Calculated properties

Task: estimate the SevenNet-0 (machine-learned potential) result for hexagonal yttrium nickel germanide YNi$_{2}$Ge in P6$_{3}$/mmc.
Answer: V/N 16.2 Å3/atom

Task: estimate the DFT (PBEsol) result for monoclinic cadmium mercury zinc telluride Cd$_{3}$HgZn$_{2}$Te$_{6}$ in Cm.
Answer: formation energy per atom -0.34 eV atom⁻¹